Computed values

r²SCAN predicts that TbCuS2 (P21/c) has a ΔE_f of -1.62 eV/atom. r²SCAN gives ZnGaTiN3 (P2_1) a ΔE_f of -0.91 eV/atom. r²SCAN predicts that CaLaPt (P4/mmm) has a ΔE_f of -0.88 eV/atom. r²SCAN gives NbMnFe2Co4 (I4/mmm) a ΔE_f of -0.13 eV/atom. r2SCAN+rVV10 gives Zr3Zn (Pm-3m) a ΔE_f of -0.13 eV/atom. r²SCAN gives Be2PH (Cmcm) a ΔE_f of -0.21 eV/atom. HSE06 predicts that Cu3TaTe2Se2 (Cmm2) has a ΔE_f of -0.53 eV/atom. r²SCAN predicts that NaHg3 (P6/mmm) (spin-paired calculation) has a ΔE_f of -0.21 eV/atom.